At the rSCAN level, the tetragonal GaAl₂PAs₂ (100) surface (space group I-4m2) (t_film = 8.0 Å) (remark: doubtful: it includes the strain energy of another functional's geometry) shows an E_surf of 0.84 J/m2.
At the PET-MAD-S 1.6 (machine-learned potential) level, the (11-20) surface of Ga3AsSb2 (space group P3m1) (4.2 Å film) shows an E_surf of 0.47 J/m2.
According to r²SCAN+rVV10, the (010) surface of LiCoF4 (space group P21/c) (7.2 Å film) (remark: not the ground state; doubtful: it includes the strain energy of another functional's geometry) has an E_surf of 0.76 J/m2.
According to PET-MAD-S 1.6 (machine-learned potential), the tetragonal Ga₂AlNAs₂ (100) surface (space group I-4m2) (t_film = 5.6 Å) has an E_surf of 0.78 J/m2.